Simulation summary

[DFT (LDA)] WReS₄ (tungsten rhenium sulfide) [P6̄m2] (remark: doubtful: it includes the strain energy of another functional's geometry): formation energy from the elements = -0.88 eV per atom
[hybrid DFT (HSE06)] CdBaOSe [Pm]: computed E_g = 1.20 eV
[DFT (PBEsol)] Sc₂SeTe₂, two-dimensional structure: computed E_g = 0.54 eV
[DFT (r2SCAN)] Na3As-type Na₃Sb: c33 = 50.66 GPa, c44 = 9.36 GPa, Poisson's ratio ν_H in the Hill approximation = 0.231, longitudinal acoustic velocity (polycrystalline average) = 3.824 km/s, polycrystalline shear wave velocity = 2.261 km/s, θ_D from elastic constants = 242.1 K
[vdW-DF2] cubic SnBaO₃, under uniaxial strain of -1% in the [111] direction: strain energy E_s = 0.937 meV atom⁻¹, σ (uniaxial, tension positive) = -1.958 GPa
[SevenNet-l3i5 (machine-learned potential)] Ti3ZrO8 [Amm2]: volume per atom = 13.1 Å³ per atom
[DFT (PBE)] TiCaAsI [Pmm2]: electronic DOS in a window of about ±0.2 eV centered on the Fermi energy = 0.460 states/eV per atom, mean Fermi velocity ⟨v_F⟩ = 1.621 10⁵ m/s, electron spin polarization in an energy window around E_F = 94.21 %, largest atomic spin magnetic moment = 1.345 μB
[PBE+U] MnGaNbO₅ (manganese gallium niobium oxide) [C2/c]: largest atomic spin magnetic moment = 4.630 μB
[DFT (LDA)] Fe-Pt-Ni compound Fe₂PtNi [Pmmm], +3% isotropic strain within the (001) plane (remark: doubtful): average in-plane normal stress (+ tensile, − compressive) = 12.97 GPa
[MEAM (force field)] MnCo3 [P-6m2]: volume per atom = 11.3 Å³ per atom
[DFT (PBE)] AlIn₅N₄P₂ [Cm], uniaxial ε_[100] = +3.6%, ε_⊥ = 0: strain energy E_s = 10.74 meV atom⁻¹, σ (uniaxial, tension positive) = 5.357 GPa
[DFT (PBEsol)] Ba₃RhNbO₇ (barium rhodium niobium oxide) [I4mm], -1.2% isotropic strain within the (100) plane: c-axis length = 21.06 angstrom, crystal density = 6.897 g cm⁻³, mean NN distance = 2.151 angstrom, smallest first-neighbour distance of oxygen = 1.918 angstrom, first-shell O bond distance (max.) = 2.055 angstrom, strain perpendicular to the (100) plane = 0.846 %